DFT results

At the DFT (PBEsol) level, Pb<sub>2</sub>Sn<sub>2</sub>Se<sub>3</sub>Te (space group Cm, #8) shows a formation energy from the elements of -0.4 eV per atom.

According to HSEsol, Li<sub>2</sub>TlPO<sub>4</sub> (space group I-42m, #121) has a conduction-band effective mass of 0.70 mₑ.